At the transition-state theory on ωB97M-V//r2SCAN+rVV10 with a CCSD(T) cluster correction level, the reaction O-SiH3* + H2O → O-SiH2(OH)* + H2 (co-reactant's ligand exchange; following O-H* + SiH3(NiPr2) → O-SiH3* + HNiPr2; the grafted Si is bonded to one O of the surface) on α-cristobalite SiO₂(101) terminated by 4.9 non-geminal single silanol groups per nm² (1.63 nm² surface cell) (remark: r2SCAN+rVV10 missed its lab check on barriers) shows a log10 k_ads→TS (k in s⁻¹) at 300 °C of -1.9 and a log10 k_ads→TS (k in s⁻¹) at 400 °C of -0.1.

At the transition-state theory on HSE06-D3(BJ)//r2SCAN+rVV10 level, the reaction SiH2Cl2(g) → SiHCl2* + H* (dissociative adsorption) at the two atoms of one dimer (bare Si and bare Si) on clean strained Si(001)-(2×1), ε_∥ = +1.5% (2.44 nm² surface cell) (remark: r2SCAN+rVV10 missed its lab check on barriers) shows a log10 k_ads→TS (k in s⁻¹) at 800 °C of 11.6 and a log10 k_ads→TS (k in s⁻¹) at 1000 °C of 11.7.

At the transition-state theory on HSE06-D3(BJ)//r2SCAN+rVV10 level, the reaction SiCl3* + H* → SiCl2* + HCl(g) (elimination from an adsorbed fragment; the group's Cl leaves with the other site's H, and its Si atom bonds to that site) at neighbouring atoms of two dimers in one row (Ge-SiCl3 and Ge-H) on otherwise H-covered Si(001)-2×1 (2.36 nm² cell) (remark: not checked against measurements) shows a log10 of the rate constant in s⁻¹ at 400 °C of -7.7, a log10 of the rate constant in s⁻¹ at 600 °C of -2.7, a log10 of the rate constant in s⁻¹ at 800 °C of 0.4 and a log10 of the rate constant in s⁻¹ at 1000 °C of 2.5.